First-principles data

According to GGA-PBEsol, ordered Cd0.25Zn0.75S (space group Amm2) has an E_form of -0.7 eV atom⁻¹.

At the GGA-PBEsol level, Mg2SnCdO4 (space group P4/mmm) shows an E_form of -1.7 eV atom⁻¹.